Calculated properties

With SCAN, we obtain for an atomically thin sheet of InSb3Se4TeS (remark: doubtful) an electron affinity of 4.69 eV.